First-principles data

According to PBEsol, a neutral Li-on-Ga antisite in LiGaS2 [P3m1] (36-atom cell) has a mean outward shift of the defect site's first shell of neighbours of 0.074 Å and a largest shift of a host atom of 0.228 Å.
At the PBEsol level, a neutral Nb-on-Li antisite (site 1 of 2) in Li2TaNbO6 [R3] (40-atom cell) shows a mean outward shift of the defect site's first shell of neighbours of -0.008 Å and a largest shift of a host atom of 0.218 Å.
At the PBE level, an In_{Sb} (q = 0) center (site 5 of 7) in indium gallium antimonide In6GaSb7 [R3m] (42-atom supercell) shows a mean outward shift of the defect site's first shell of neighbours of -0.025 Å and a largest shift of a host atom of 0.051 Å.
According to PBE, a v_{Zn} (q = 0) center (site 3 of 5) in magnesium zinc oxide MgZn5O6 [P3m1] (36-atom supercell) has a mean outward shift of the defect site's first shell of neighbours of 0.289 Å and a largest shift of a host atom of 0.386 Å.
At the PBE level, a v_{Ga} (q = 0) center (site 3 of 3) in indium gallium nitride InGaN2 [P3m1] (36-atom supercell) shows a mean outward shift of the defect site's first shell of neighbours of 0.394 Å and a largest shift of a host atom of 0.425 Å.
At the PBEsol level, a v_{Al} (q = 0) center (next to 6 Al, 3 Co, 1 Ni and 4 Ru) in intermetallic Ru3CoNi2Al6 [P-3m1] (36-atom supercell) shows a mean outward shift of the defect site's first shell of neighbours of -0.018 Å and a largest shift of a host atom of 0.089 Å.
According to LDA, a v_{Cl} (q = 0) center in cesium chloride CsCl [Cmmm] (32-atom supercell at -3% (110) epitaxial strain) has a mean outward shift of the defect site's first shell of neighbours of -0.005 Å and a largest shift of a host atom of 0.026 Å.
According to PBE, a neutral As vacancy in Sc2Ta2GaAs [F222] (36-atom cell) has a mean outward shift of the defect site's first shell of neighbours of -0.035 Å and a largest shift of a host atom of 0.083 Å.
At the PBEsol level, a neutral Hf vacancy (site 2 of 2) in Hf3ZrO8 [Pmm2] (24-atom cell) shows a mean outward shift of the defect site's first shell of neighbours of 0.137 Å and a largest shift of a host atom of 0.181 Å.
According to PBEsol, a v_{I} (q = 0) center in vacancy-ordered double perovskite I6PtRb2 (36-atom supercell) has a mean outward shift of the defect site's first shell of neighbours of 0.051 Å and a largest shift of a host atom of 0.193 Å.
At the PBE level, a Nb_{Fe} (q = 0) center in intermetallic ZrNbFe4 [F-43m] (24-atom supercell) shows a mean outward shift of the defect site's first shell of neighbours of 0.057 Å and a largest shift of a host atom of 0.077 Å.
At the PBEsol level, a Ti_{Pd} (q = 0) center (next to 2 Pd, 8 Si and 4 W) in titanium tungsten palladium silicide TiWPd2Si4 [P4/mmm] (32-atom supercell) shows a mean outward shift of the defect site's first shell of neighbours of -0.005 Å and a largest shift of a host atom of 0.188 Å.
According to PBEsol, a Ti_{Hf} (q = 0) center in intermetallic HfTi2 [P-3m1] (24-atom supercell) has a mean outward shift of the defect site's first shell of neighbours of -0.021 Å and a largest shift of a host atom of 0.043 Å.
At the PBE level, a neutral Si vacancy (site 2 of 5) in GeSi5N8 [Pm] (28-atom cell) shows a mean outward shift of the defect site's first shell of neighbours of 0.121 Å and a largest shift of a host atom of 0.165 Å.
According to PBE, an Al_{Co} (q = 0) center in intermetallic IrCoCu2Al4 [Cmm2] (32-atom supercell) has a mean outward shift of the defect site's first shell of neighbours of 0.053 Å and a largest shift of a host atom of 0.233 Å.
At the PBEsol level, an In_{Al} (q = 0) center in indium gallium aluminum arsenide InGaAlAs3 [P3m1] (24-atom supercell) shows a mean outward shift of the defect site's first shell of neighbours of 0.119 Å and a largest shift of a host atom of 0.141 Å.